When Pb5S3Se2 [Imm2] is calculated with PBE, the formation energy is -0.55 eV per atom. When TiSnS4 [I-4] (under uniaxial strain of +1.5% in the [001] direction) is calculated with LDA, the mean transverse strain is -0.720 %. When a nanosheet of PtSe2 (platinum(IV) selenide) (-0.75% equibiaxial in-plane strain) is calculated with PBEsol+SOC, the electron affinity is 4.30 eV. We ran HSEsol on Cd4S3Se [Pm] and found that its computed smallest direct gap is 1.786 eV. We ran rev-vdW-DF2 on α-germanium(II) sulfide (+3% biaxial strain parallel to (100), zero out-of-plane strain) and found that its mean distance to the nearest neighbour is 2.454 Å, its shortest distance from Ge to its first shell of neighbours is 2.454 Å and its longest distance from Ge to its first shell of neighbours is 2.496 Å. We ran PBEsol on a nanosheet of ZrSnS2Se2 (uniaxial ε = +1% along the shortest lattice translation) and found that its transverse strain in the plane is -0.266 %. We ran PBE+D3(BJ) on Pd3Bi2AlI2 [I-4m2] and found that its density is 8.618 g/cm³, its mean distance to the nearest neighbour is 2.834 Å, its lattice constant a is 3.752 Å, its lattice constant c is 27.86 Å and its mean distance from the Bi site to its 10 nearest neighbours is 3.206 Å. We ran PBEsol on Cu2InGaO4 [P-3m1] (+3% shear strain between [11-20] and [1-100]) and found that its mean distance to the nearest neighbour is 1.895 Å, its shortest distance from O to its first shell of neighbours is 1.832 Å and its longest distance from O to its first shell of neighbours is 2.076 Å. When GaSbP2 [P-4m2] is calculated with PBE, the density of states within about 0.2 eV of the Fermi level is 0.451 states/eV per atom. We ran PBE+D4 on zabuyelite (dilithium carbonate) (-2.25% biaxial strain parallel to (100), zero out-of-plane strain) (remark: doubtful) and found that its hole mass (harmonic mean over directions) is 5.640 m_e. When MoPt [P4/mmm] is calculated with EAM (force field) (remark: without LO-TO splitting), the highest zone-center phonon frequency is 175 cm⁻¹. When CuInSe2 [P-4m2] (-2% biaxial strain in the (001) plane) is calculated with r²SCAN, the lowest optical phonon at the zone centre (negative if imaginary) is 48.60 cm⁻¹. We ran LDA on Mn2SeTe [P-6m2] (+1% biaxial strain in the (11-20) plane, other dimensions held) and found that its largest spin moment on one atom is 4.200 μB, its energy relative to the unstrained cell is 1.713 meV/atom and its mean in-plane stress, positive in tension is 1.468 GPa. We ran PBEsol on Pb2HfZrO6 [P4mm] (+1.6% biaxial strain parallel to (110), zero out-of-plane strain) and found that its energy relative to the unstrained cell is 6.628 meV/atom and its mean in-plane stress, positive in tension is 4.776 GPa. When PbNbO3 [Pm-3m] is calculated with PBE, the density of states within about 0.2 eV of the Fermi level is 0.380 states/eV per atom. When Ga3Al3As5Sb [P3m1] is calculated with PBEsol, the elastic constant C44 is 34.01 GPa, the Poisson's ratio (Hill average) is 0.262, the Vickers hardness (empirical estimate) is 5.652 GPa, the longitudinal speed of sound in a polycrystal is 5.031 km/s, the transverse speed of sound in a polycrystal is 2.856 km/s and the elastic Debye temperature is 329.0 K.